Within DFT (PBE), the neutral point defect Vac_N (next to 3 Al and 1 In) in ordered In0.5Al0.5N (space group P3m1, #156) (36-atom cell, chemical potentials of the pure elements) (remark: doubtful: it includes the strain energy of another functional's geometry) is found to have an E_form of 4.07 eV.
The neutral point defect Vac_Se in ThSbSe (space group P4/nmm, #129) (24-atom cell, chemical potentials of the pure elements) was studied in r2SCAN meta-GGA, where its E_form equals 4.60 eV.
Within DFT (PBE), the neutral point defect H_i in ordered Sn0.75Ge0.25O2 (space group Immm, #71) (24-atom cell, chemical potentials of the pure elements) is found to have an E_form of 0.52 eV.
The neutral point defect Se_Te in PtSeTe (space group P3m1, #156) (27-atom cell, chemical potentials of the pure elements) was studied in PBE+D3(BJ), where its E_form equals 0.10 eV.
The neutral point defect Vac_Ag in rock-salt AgBr (space group Fm-3m, #225) (32-atom host supercell, Ag-rich regime) was studied in DFT-LDA (remark: doubtful: it includes the strain energy of another functional's geometry), where its E_form equals 0.03 eV.
The neutral point defect In_Sc in ScInO3 (space group R-3, #148) (40-atom cell, chemical potentials of the pure elements) was studied in SevenNet-l3i5 (machine-learned potential), where its E_form equals 4.91 eV.
Within PET-OMat-S (machine-learned potential), the neutral point defect Ge_C (site 1 of 2) in Ge3C (space group P3m1, #156) (32-atom host supercell, Ge-rich regime) is found to have an E_form of 0.93 eV.
The neutral point defect Si_Ge in 2H-Si0.5Ge0.5 (48-atom host supercell, Ge-rich regime) was studied in DFT (PBEsol) (remark: doubtful: it includes the strain energy of another functional's geometry), where its E_form equals -0.09 eV.
The neutral point defect Vac_Cd (site 2 of 3) in ordered Cd0.75Zn0.25S (space group P3m1, #156) (32-atom cell, chemical potentials of the pure elements) was studied in MACE-MPA-0+D3(BJ) (machine-learned potential), where its E_form equals 3.09 eV.
A neutral W vacancy in TiWCS (space group P-6m2) (32-atom cell, from the pure elements) was studied in MACE-MPA-0 (machine-learned potential), where its E_form equals 1.23 eV.
Within DFT-LDA, the neutral point defect Sb_In in ordered In0.5Ga0.5Sb (space group P3m1, #156) (36-atom cell, chemical potentials of the pure elements) (remark: doubtful: it includes the strain energy of another functional's geometry) is found to have an E_form of 1.35 eV.
The neutral point defect H_i in ordered Ge0.75Si0.25 (space group P-6m2, #187) (32-atom host supercell, Si-rich regime) was studied in vdW-DF-cx (remark: doubtful: it includes the strain energy of another functional's geometry), where its E_form equals 1.63 eV.
Within r2SCAN meta-GGA, a neutral Se vacancy in a sheet of ZrSnS2Se2 (36-atom cell, from the pure elements) (remark: doubtful: it includes the strain energy of another functional's geometry) is found to have an E_form of 1.00 eV.
Within WC, the neutral point defect Vac_O (next to 1 Si) in ordered Sn0.75Si0.25O2 (space group Cmmm, #65) (24-atom cell, chemical potentials of the pure elements) is found to have an E_form of 3.68 eV.
Within DFT (PBEsol), the neutral point defect Se_Ge (next to 2 S and 1 Se) in a sheet of ordered GeS0.5Se0.5 (32-atom cell, chemical potentials of the pure elements) (remark: doubtful) is found to have an E_form of 1.59 eV.
Within AM05, the neutral point defect Vac_Cu in Cu2GaAlO4 (space group P-3m1, #164) (32-atom cell, chemical potentials of the pure elements) (remark: doubtful: it includes the strain energy of another functional's geometry) is found to have an E_form of 1.23 eV.